Computed values

HfTiO4 (C2/m), (100)-oriented surface, 18.1 Å thin film by GGA-PBEsol -> electron affinity 3.74 eV